First-principles data

Formula	Space group	Case	Method	Remark	Result
FeCoPdNi	Pmmm	-	GGA-PBEsol	doubtful	avg. Fermi velocity v_F 3.551 10⁵ m/s
cubic Ti₃Hg	Pm3̄m	-	revPBE	doubtful	avg. Fermi velocity v_F 2.165 10⁵ m/s
B2 LiAg	-	-	GGA-PBEsol	doubtful	avg. Fermi velocity v_F 9.955 10⁵ m/s
cubic AuCu	Pm3̄m	-	DFT-LDA	doubtful	avg. Fermi velocity v_F 10.14 10⁵ m/s
tetragonal ordered Hg₀.₇₅Zn₀.₂₅	I4/mmm	-	r²SCAN	doubtful	avg. Fermi velocity v_F 12.56 10⁵ m/s
Heusler Co2FeGe	Fm-3m	-	DFT-LDA	-	avg. Fermi velocity v_F 2.960 10⁵ m/s; maximum local spin moment 2.934 Bohr magnetons
cubic AuZn₃	Pm3̄m	-	AM05	-	avg. Fermi velocity v_F 12.46 10⁵ m/s
NiAs-type CrSb	-	spin-unpolarized	GGA-PBE	doubtful	avg. Fermi velocity v_F 1.903 10⁵ m/s
TiTaRu2	Fm-3m	at 12 GPa	DFT-LDA	-	avg. Fermi velocity v_F 3.803 10⁵ m/s
InGaNSb	R3m	+2.4% biaxial strain in the (10-10) plane	SCAN	doubtful	avg. Fermi velocity v_F 4.766 10⁵ m/s
SnCuO2	P4mm	on the lattice of SnCdO2	DFT-LDA	-	avg. Fermi velocity v_F 2.696 10⁵ m/s
cubic ScTaFe₂	Fm3̄m	fixed TiTaFe₂ cell	PW91	-	avg. Fermi velocity v_F 2.758 10⁵ m/s; maximum local spin moment 0.000 Bohr magnetons
tetragonal Pt₂CuIn	P4/mmm	-2% uniaxial strain parallel to [100]	GGA-PBE	doubtful	avg. Fermi velocity v_F 5.809 10⁵ m/s
hexagonal NiAg	P6̄m2	-	GGA-PBE	-	avg. Fermi velocity v_F 2.917 10⁵ m/s
cubic ordered Mo₀.₂₅W₀.₇₅	Fm3̄m	-	r²SCAN	doubtful	avg. Fermi velocity v_F 5.318 10⁵ m/s
B2 RhAl	-	-	GGA-PBE	doubtful	avg. Fermi velocity v_F 5.001 10⁵ m/s
hexagonal ordered Hf₀.₅Ti₀.₅N	P6̄m2	-	GGA-PBEsol	doubtful	avg. Fermi velocity v_F 4.360 10⁵ m/s
SnVGe2	Pmm2	-	GGA-PBE	doubtful	avg. Fermi velocity v_F 2.387 10⁵ m/s
VMnNiSi	F-43m	at 16 GPa	GGA-PBE	-	avg. Fermi velocity v_F 1.740 10⁵ m/s; spin polarization near the Fermi level 14.52 %; maximum local spin moment 0.626 Bohr magnetons
tetragonal SrBiSi₂	P4/mmm	under 0.5 GPa	r²SCAN	doubtful	avg. Fermi velocity v_F 5.861 10⁵ m/s
AuInSe2	P3m1	-	GGA-PBE	doubtful	avg. Fermi velocity v_F 3.762 10⁵ m/s
trigonal ordered W₀.₅Mo₀.₅N	P3̄m1	-2% (0001) biaxial strain	GGA-PBE	-	avg. Fermi velocity v_F 7.174 10⁵ m/s; avg. in-plane stress (+ = tension) -14.93 GPa
hexagonal ZrN	P6₃/mmc	fixed NbN cell	LAK	doubtful	avg. Fermi velocity v_F 5.042 10⁵ m/s
hexagonal ordered In₀.₇₅Al₀.₂₅	P6̄m2	-	SCAN	doubtful	avg. Fermi velocity v_F 10.56 10⁵ m/s